scheelite-type samarium orthovanadate by r2SCAN meta-GGA (remark: 4f moments left out) → magnetic moment 0.00 μ_B/atom
indium zirconium bromide In2ZrBr6 [P4/mnc] by r2SCAN+rVV10 → mass per unit volume 4.70 g cm⁻³, E_hull (compound itself excluded from the hull) 5 meV/atom, cohesive energy per atom 3.48 eV per atom
scandium hafnium nitride ScHf10N12 [C2/m], (22-1) facet by r2SCAN meta-GGA → surface energy per unit area 1.77 J/m2
barium palladium platinum telluride Ba6PdPt2Te [C2/m] by r2SCAN+rVV10 → mean atomic volume 43.6 A^3/atom
CuGaO2 grown at 880 °C (anion share 1, Cu share 1) with Mg at a doping level of 10^16.6 cm⁻³ by our DFT code (r2SCAN) → acceptor ionization energy 0.452 eV
BaLa2O2F4 [I4/mmm] by DD-r2SCANH with spin-orbit coupling → offset of the lowest direct gap above the band gap computed with DD-r²SCANH 0.24 eV
HgTh(AsO4)2 [I-4] by r2SCAN+rVV10 → mean atomic volume 12.4 A^3/atom
potassium scandium telluride KScTe2 [R-3m] by the study of doping limits (r2SCAN+rVV10, against HSE06's band edges) → p-type doping limit relative to the valence band maximum -0.86 eV, depth of the n-type pinning level below the bottom of the conduction band -0.73 eV
Cl–Si(O)–Si–H dimer by VASP (PBE, half hole) → right-atom Si 2p BE shift 0.02 eV
neptunium palladium silicide NpPd2Si2 [I4/mmm], (101) facet by RPBE → RPBE ΔE_ads(*H) -0.43 eV, *CO adsorption energy ΔE from RPBE -1.42 eV, RPBE ΔΔE_ads (H − CO) 0.99 eV
La2Hf5Be12 [R-3m] by r2SCAN meta-GGA → mass per unit volume 7.51 g cm⁻³, E_hull (compound itself excluded from the hull) 55 meV/atom, cohesive energy per atom 4.62 eV per atom, DOS(EF) 0.46 per eV per atom
LaMgSn intermetallic [Pnma], (101) facet by r2SCAN meta-GGA → work function 2.86 eV